Calculated properties

We ran r2SCAN+rVV10 shifted to the HSE06 gap on Sr3CaI8 (space group R-3m) and found that its onset of direct absorption at 1 per μm is 5.21 eV, its calculated onset above band gap is 0.71 eV, its onset of direct absorption at 10 per μm is 5.43 eV, its direct absorption at 589 nm is 0.00 per μm and its efficiency of an ideal solar cell 0.5 μm thick by direct absorption is 0.0 %.
When rhombohedral Y$_{6}$PoO$_{12}$ (space group No. 148) is calculated with r2SCAN shifted to the HSE06 gap, the onset of direct absorption at 1 per μm is 2.96 eV, the calculated onset above band gap is 0.13 eV, the onset of direct absorption at 10 per μm is 3.89 eV, the direct absorption at 589 nm is 0.00 per μm and the efficiency of an ideal solar cell 0.5 μm thick by direct absorption is 4.6 %.